Simulation summary

## (100)-oriented Cu8P surface (I4/mmm, tetragonal), slab thickness = 7.6 Å
r2SCAN+D3(BJ) results
work function: 4.41 eV

## (001)-oriented V2O3 surface (C2/m, monoclinic), slab thickness = 12.9 Å
PBEsol results
remark: doubtful
work function: 3.85 eV
expt.: V2O3 (R-3c): work function = 4.9 eV (photoemission spectroscopy)